First-principles data

HfZr$_2$N (space group No. 71), (0 1 0) surface, 10.9-Å-thick slab | MACE-MPA-0 (machine-learned potential) | surface energy 1.73 J/m2
Si$_5$C (space group No. 10), arsenic incorporated on the silicon sublattice ($\mathrm{As_{Si}}$) (site 3 of 5), 1 out of 20 | r2SCAN | substitution energy -0.18 eV